Calculated properties

With r2SCAN, we obtain for tetragonal Ir5V (P4/mmm, #123) (on the lattice of VPt5) a density of states within about 0.2 eV of the Fermi level of 0.918 states/eV per atom.
Calculations on monoclinic YAcNa2S4 (P2/m, #10) with PBEsol (remark: doubtful) yield an electron effective mass of 0.56 m_e.
Calculations on orthorhombic Ag2CuTa4 (Cmmm, #65) with HSE06 yield a formation energy of 0.3 eV/atom.
With PET-OMat-S+D3(BJ) (machine-learned potential), we obtain for hexagonal La2RbCsO4 (P-6m2, #187) a volume of 20 Å³/atom.
Calculations on orthorhombic Ru4Sr2Si3Ge (Amm2, #38) (at 7.5 GPa) with PBEsol yield a density of states within about 0.2 eV of the Fermi level of 0.391 states/eV per atom.
Calculations on AgSeO3 (P21/m) with r2SCAN yield a calculated band gap of 1.1 eV.
Calculations on triclinic GaInTeS5 (P1, #1) with PET-OMAD-S (machine-learned potential) yield a formation energy of -0.3 eV/atom.
Calculations on monoclinic TaK3Se3S (Cm, #8) with HSE06 yield a volume of 33 Å³/atom.
With PBEsol, we obtain for trigonal AlGaAs2 (P3m1, #156) (+0.5% biaxial strain in the (0001) plane) a lowest optical phonon at the zone centre (negative if imaginary) of 61.90 cm⁻¹, a mean lattice thermal conductivity at 300 K of 33.79 W/(m K), a lattice thermal conductivity across the c axis at 300 K of 35.67 W/(m K) and a mean lattice thermal conductivity at 300 K with a single isotope of each element of 34.23 W/(m K). In the lab, unstrained Al0.5Ga0.5As (alloy, F-43m) shows a thermal conductivity of 11 W/(m K) (alloy).
Calculations on ZrV5O3 (P31m) with PBEsol yield a formation energy of -1.3 eV/atom.
With PET-OMat-S (machine-learned potential), we obtain for triclinic PdScF6 (P-1, #2) (remark: without LO-TO splitting) a highest zone-center phonon of 589 cm-1.
Calculations on tetragonal HfGeO4 (I41/amd, #141) with mBJ yield a calculated band gap of 6.5 eV.